Computed values

Task: estimate the r2SCAN meta-GGA result for orthorhombic Cs2CoO3 [Cmce].
Answer: bulk modulus 31 GPa

Task: estimate the r2SCAN meta-GGA result for orthorhombic YCuO3 [Pnma].
Answer: energy of formation -2.27 eV/atom

Q: What does RPBE against the same structure relaxed again give for cubic sodium niobium oxide [Fd-3m] (compare: structure)?
A: The energy in RPBE above the lower structure in its try's report is 89 meV per atom.

Q: What does r²SCAN+rVV10 give for monoclinic Ag2InAs [P2_1]?
A: The density is 7.51 g/cm³, the energy above competing phases is 59 meV/atom, the cohesive energy is 3.13 eV/atom and the states at Fermi level is 0.17 per eV per atom.

Q: What does r²SCAN+U give for the (10-10) surface of MnFe2O4 [R-3]?
A: The ionization energy is 5.56 eV.

Task: estimate the r2SCAN meta-GGA result for monoclinic Pd5Te [C2/m].
Answer: theoretical band gap 0.00 eV
As measured, Pd5Te (phase not stated) has a band gap of 0 eV (a metal, no gap).

Task: estimate the r2SCAN meta-GGA result for monoclinic Na2RuTaO6 [P2_1/c].
Answer: shear modulus 101 GPa and Young's modulus 247 GPa

Task: estimate the r2SCAN meta-GGA result for tetragonal Co3Ir4Sb [P4/mmm].
Answer: density 16.09 g/cm³, energy above competing phases 160 meV/atom, cohesive energy 5.57 eV/atom and states at Fermi level 0.52 per eV per atom